Calculated properties

3C-SiC (F-43m), Au on C's site, charge +2, 1 unpaired electron, no free-carrier scattering, 1e20 defects/cm³; r2SCAN + T-matrix and Boltzmann transport (remark: this method missed its lab check on dopants that give free carriers; the defect's scattering is probably a little low; leaves out scattering by the defect's spin or reorientation; may not be converged in the phonon mesh; rough, as its electronic state depends on the k-points; its structure depends on the supercell's size); reduction in lattice thermal conductivity at 300 K 74 %; added lattice thermal resistivity Δ(1/κL) at 300 K 5.5 m K/kW